compound, space group, theory, result
Pd4PtTe, C2/m, PBEsol+DMFT, calculated energy gap 0.00 eV
Cr3Ir, Pm-3m, r²SCAN, incompressibility 303 GPa